formula, symmetry, case, functional, remark, result
SrPt2CuSi2, "P-3m1, No. 164", "Si-site Pb, sublattice concentration 1/8", r²SCAN, -, ΔE_sub 1.31 eV
ordered Si0.5Ge0.5, "P63mc, No. 186", "neutral Ge vacancy defect (site 1 of 3), 36 atoms/cell", r²SCAN, "doubtful: the moment doesn't fit the electron count, so bands are partly filled on this k-mesh", net magnetic moment of the simulation cell (spin only) 1.097 μB; largest single-site spin moment (m_max) 0.211 μB
hafnium disulfide, "Fd-3m, No. 227", -, r²SCAN, -, cell volume per atom 23.0 Å^3/atom
Ag4Cu, "C2/c, No. 15", "(001) surface plane, t_film = 4.6 Å", HSE06, doubtful, DOS within ~0.2 eV of E_F 0.220 states/eV per atom
V3Mo5N8, P2/m, "neutral N vacancy (site 3 of 4), 32-atom cell", r²SCAN, -, average outward breathing displacement of the defect's nearest neighbours 0.030 Å; maximum host-atom displacement Δr_max 0.174 Å
SrPdNiGa5, "Imm2, No. 44", "(010) surface plane, t_film = 10.7 Å", HSE06, -, WF 3.84 eV
Co2PdNi, "P-6m2, No. 187", "(11-20) surface plane, t_film = 6.4 Å", HSE06, "doubtful: the cells may be in different spin or electronic states, so their differences needn't come from the stated change", net magnetic moment μ 1.34 Bohr magnetons per atom
Y3Ru2Al9, "Immm, No. 71", "neutral Ru vacancy defect, 28-atom host supercell, chemical potentials taken from the elemental phases", HSE06, doubtful: it includes the strain energy of another functional's geometry, formation energy E_f 2.66 eV